Compound	Symmetry	System	Theory	Remark	Result
S$_{8}$V$_{9}$(001) surface	P1	top layer V$_{2}$S$_{2}$, then 2 S	r2SCAN	-	work function Φ 4.29 eV
ordered Hf$_{0.5}$Zr$_{0.5}$O$_{2}$	Pc	nearest-neighbor Sc$_{Hf}$–Sr$_{Hf}$ pair, an ordered alloy	HSE06	the host may rearrange around Sc_Hf–Sr_Hf(+2); the host may rearrange around Sc_Hf–Sr_Hf(+1)	(+1/+2) CTL above the VBM 0.40 eV; (+1/+2) CTL below the CBM 5.18 eV